Calculations on cyclo[C(CH<sub>3</sub>)CH(O)CHCHCH]* + O* → cyclo[C(CH<sub>3</sub>)CH(O)CHCCH]* + OH* on Ir(100) with optB88-vdW//rev-vdW-DF2 (remark: the same calculation in rev-vdW-DF2 missed its lab check; the barrier may be too low, as DFT didn't follow the whole path) yield an E<sub>TS</sub> − E<sub>IS</sub>, with the reactants adsorbed separately as the initial state of 1.28 eV.